Computed values

monoclinic HfO2 (P21/c), Ca on Hf's site next to Nb on Hf's site, charge 0, spin 1/2, about C1 symmetry, nucleus: Hf with 7 O at 2.04 to 2.20 Å, 2.09 Å from the atom with the most spin; DD-PBE0 on HSE06 geometries (remark: this charge is never the stable one; the isotropic part lacks core polarization); Hf-177 isotropic HFCC: -21.3 MHz; dipolar ¹⁷⁷Hf hyperfine coupling constant T (A∥ = a_iso + 2T): -0.77 MHz